the reaction Ru(EtCp)2* → Ru(EtCp)* + (EtCp)* on Ru(0001) precovered with 7.5 NH per nm² (lateral cell area: 1.59 nm²) was studied in harmonic transition-state theory on optB88-vdW//rev-vdW-DF2 (remark: the same calculation in rev-vdW-DF2 missed its lab check on clean surfaces' barriers; a lower path, on which other bonds change too, may exist; the path may rise further; only an estimate, as no saddle converged; may be too fast, as any rise to the separated fragments isn't counted), where its log10 of the forward rate constant in s⁻¹ (200 °C) equals -10.3, its log10 of the forward rate constant in s⁻¹ (300 °C) equals -6.1, its log10 of the forward rate constant in s⁻¹ (400 °C) equals -3.1 and its log10 of the reaction probability per collision from the gas (300 °C, if the layer doesn't block it) equals -12.8.
Within harmonic transition-state theory on r2SCAN+rVV10//rev-vdW-DF2, formation of cyclo[C(CHCH2)CHCHCHCHCH]* and H* from cyclo[C(CHCH3)CHCHCHCHCH]* on the Mo(111) facet (remark: the same calculation in rev-vdW-DF2 missed its lab check on barriers) is found to have a log10 of the forward rate constant in s⁻¹ (200 °C) of 10.5, a log10 of the forward rate constant in s⁻¹ (300 °C) of 11.0, a log10 of the forward rate constant in s⁻¹ (400 °C) of 11.3 and a log10 of the backward rate constant in s⁻¹ (300 °C, per site at unit coverages) of 4.8.